DFT results

| Crystal | Space group | System | Functional | Phononic part of the thermal conductivity [W/(m K)] | κL (isotopically pure) [W/(m K)] | κL at 100 nm grain size [W/(m K)] | Lattice thermal diffusivity [mm²/s] | Volumetric heat capacity at constant volume [MJ/(m³ K)] | Anharmonic phonon line width in % of frequency (heat-capacity-weighted average) |
|---|---|---|---|---|---|---|---|---|---|
| trigonal WMoTe₂Se₂ | P3m1 | for T = 600 K | r2SCAN+rVV10 | 11 | 11 | 6.4 | 6.1 | 1.77 | 0.71 |